Simulation summary

[vdW-DF-C09] LaNi2Sn (R-3m): heat of formation = -0.39 eV per atom
[PBEsol] Cd5MgSn2Zn4 (I4/mmm): heat of formation = 0.05 eV per atom
[LDA] inverse Heusler Mn2CoSi (F-43m) (remark: doubtful: it includes the strain energy of another functional's geometry): heat of formation = -0.32 eV per atom
[GAM] BaO6SbScSr (Cm): heat of formation = -2.38 eV per atom
[r2SCAN+SOC] Ge2SiSn2 (R3m): heat of formation = 0.08 eV per atom
[HSE06] CInTa2 (P63/mmc): heat of formation = -0.52 eV per atom
[LDA] AgCu2Ir (P2/m): heat of formation = 0.26 eV per atom
[SevenNet-l3i5 (machine-learned potential)] TaGaF6 (Fm-3m): heat of formation = -2.94 eV per atom
[PET-OMat-S (machine-learned potential)] Co3Pt2Rh (P2/m): heat of formation = -0.04 eV per atom
[PBEsol] Ag2AsBa4P (P2/m): heat of formation = -0.62 eV per atom
[PBEsol] As2CaNiTi (I-4m2): heat of formation = -0.87 eV per atom
[HSE06] HfN2Sc (P4/mmm) (remark: doubtful: it includes the strain energy of another functional's geometry): heat of formation = -2.00 eV per atom
[HSE06] BaLaNO (R3m): heat of formation = -1.92 eV per atom
[PET-OMat-S (machine-learned potential)] AuMg4Tl (I422): heat of formation = -0.15 eV per atom
[LDA] VSn2Se4Te2 (C2/m) (remark: not the ground state; doubtful: it includes the strain energy of another functional's geometry): heat of formation = -0.29 eV per atom
[HSE06] Cl2Cs2H4K3Na (C2) (remark: doubtful: it includes the strain energy of another functional's geometry): heat of formation = -0.80 eV per atom
[LDA] AlAs5GaInSb2 (Cm): heat of formation = 0.00 eV per atom
[PBEsol] Ta2Nb3CN4 (P3m1): heat of formation = -1.13 eV per atom
[MACE-MPA-0 (machine-learned potential)] CoHfP (P-6m2): heat of formation = -1.00 eV per atom
[r2SCAN] BaNPt (P42/mmc): heat of formation = -0.77 eV per atom
[AM05] AlNbO4 (aluminium niobate) (I-4m2): heat of formation = -2.83 eV per atom
[PBEsol] ScYZn6 (P4/mmm): heat of formation = -0.30 eV per atom
[r2SCAN] AgBeCuSnTe4 (I-4): heat of formation = -0.22 eV per atom
[PBEsol] CuNTi3 (P63/mmc): heat of formation = -0.79 eV per atom
[HSE06] Ba2Ag2Se3 (C2/m): heat of formation = -1.38 eV per atom
[r2SCAN] Cd2HgPbSTe3 (Pm): heat of formation = -0.43 eV per atom
[PET-MAD-S 1.6 (machine-learned potential)] Si5Sn (P3m1): heat of formation = 0.11 eV per atom
[r2SCAN] Si2V3W (Fmm2): heat of formation = -0.41 eV per atom
[HSE06] GaY3Zn2 (P-3m1) (remark: doubtful: it includes the strain energy of another functional's geometry): heat of formation = -0.51 eV per atom
[PET-MAD-S 1.6 (machine-learned potential)] Si2Ta2TiZr (P4mm): heat of formation = -0.64 eV per atom
[HSE06] PdTa2 (I4/mmm): heat of formation = -0.29 eV per atom
[r2SCAN] AgAu2Mg2Ti2Zn (P-4m2): heat of formation = -0.33 eV per atom